r2SCAN+D3(BJ) predicts that a 2D sheet of SbSeCl (remark: doubtful) has a valence band maximum below the vacuum level of 5.99 eV.
DFT-PBEsol predicts that the (100) surface of SnGeTe2 [Fdd2] (15.1 Å film) has a valence band maximum below the vacuum level of 4.49 eV.
DFT-PBEsol predicts that the (100) surface of Sn2GeSi2 [C2/m] (10.4 Å film, hydrogen-capped) has a valence band maximum below the vacuum level of 4.07 eV.
DFT (r2SCAN) predicts that the (001) surface of YNiO3 [Pnma] (5.1 Å film) has a valence band maximum below the vacuum level of 6.05 eV.